According to r2SCAN, FeAlSi2 (space group Cmcm, no. 63) has an E_f of -0.16 eV/atom.
According to r²SCAN shifted to the HSE06 gap, Ca2Mg(CO3)3 (space group P31c, no. 159) has a long-wavelength refractive index of 1.62, a high-frequency relative permittivity of 2.63, an index of refraction n for 589 nm light of 1.64, a zero-frequency electronic birefringence Δn(0) of 0.160, a 589 nm birefringence of 0.167 and a constringence of 68.
According to r2SCAN, Y2Ni3Al (space group P6_3/mmc, no. 194) has a worst-axis resistivity scaling figure of merit ρ0 × λ of 18.3 ×10⁻¹⁶ Ω m².
At the r2SCAN level, Sr2MgCu2Zn (space group Ibam) shows a bandwidth of hyperbolic dispersion of 0.00 eV and a mean ε2 over 800–2500 nm (interband only, no Drude term) of 31.
At the r2SCAN level, Nb6NiRh (space group Pm-3) shows a G-modulus of 86.7 GPa, a Young's modulus of 228 GPa, a Poisson's ratio ν of 0.31, a D_calc of 8.95 g/cm^3, a bulk modulus of elasticity of 203 GPa and a universal anisotropy index A^U of 0.58.
According to r2SCAN, Zr3Pt2In3 (space group P-62m, no. 189) has a mean Bader effective charge QB of Zr of 1.60 e, a mean Bader effective charge QB of Pt of -1.89 e and a mean Bader effective charge QB of In of -0.34 e.
According to r²SCAN+rVV10 shifted to the HSE06 gap, CsSbSe2 (space group P2_1/c, no. 14) has a long-wavelength refractive index of 2.61, a high-frequency relative permittivity of 6.81, an index of refraction n for 589 nm light of 3.06, a zero-frequency electronic birefringence Δn(0) of 0.475, a 589 nm birefringence of 0.824 and a direct-transition absorption onset at α = 1 × 10⁴ cm⁻¹ of 2.23 eV.
According to r2SCAN, Sc5Mg6Zr (space group Cmmm, no. 65) has a Bader volume averaged over Sc sites of 17.9 Å^3, a Bader volume averaged over Mg sites of 21.3 Å^3 and a Bader volume averaged over Zr sites of 59.4 Å^3.
According to r2SCAN, YHf2Pd9 (space group P4/mmm) has an average volume per atom of 16.2 Å^3/atom.
At the r2SCAN level, YHf4Ir5 (space group P4/mmm, no. 123) shows a perceptual lightness L* of 69, an a* (CIELAB colour) of 3, a colour coordinate b* of 5 and a chroma (C*ab) of 6.
According to r2SCAN, Hf2Ni2Rh4C (space group I4/mmm, no. 139) has a density of states at the Fermi level with spin-orbit coupling of 0.02 per eV per atom and a cohesive energy with SOC of 6.20 eV/atom.
According to r²SCAN+rVV10, Sr4PbSe5 (space group I4/m) has a VB1–VB2 splitting of 0.67 eV.
At the r²SCAN+rVV10 shifted to the HSE06 gap level, C22H24N6O12Zn2 (space group P-1, no. 2) shows a direct-transition absorption onset at α = 1 × 10⁴ cm⁻¹ of 4.96 eV, a calculated absorption threshold measured from the band-gap energy of 0.00 eV, a direct-transition absorption onset at α = 10 × 10⁴ cm⁻¹ of 5.10 eV, a coefficient of direct absorption for 589 nm light of 0.00 per μm and an ideal solar cell efficiency for a 0.5 μm thick absorber with direct absorption only of 0.0 %.
According to r2SCAN, BaCa2Au3 (space group Cmmm) has an imaginary part of the interband dielectric function at 0.5 eV of 39, an imaginary part of the interband dielectric function at 0.75 eV of 24, an imaginary part of the interband dielectric function at 1 eV of 19, an imaginary part of the interband dielectric function at 1.25 eV of 11, an imaginary part of the interband dielectric function at 1.5 eV of 6.4 and an imaginary part of the interband dielectric function at 2 eV of 4.4.
According to r2SCAN, Ag6AuSn (space group Pmm2) has an Ag 4d PDOS at EF (states/eV/Ag atom) of 0.047, an Au 5d PDOS at EF (states/eV/Au atom) of 0.054, a Sn 5s PDOS at EF (states/eV/Sn atom) of 0.091 and a Sn 5p PDOS at EF (states/eV/Sn atom) of 0.55.
At the r2SCAN level, Sr5Ir2Ga5 (space group C2/m) shows a Bader volume averaged over Sr sites of 21.2 Å^3, a Bader volume averaged over Ir sites of 32.2 Å^3 and a Bader volume averaged over Ga sites of 32.2 Å^3.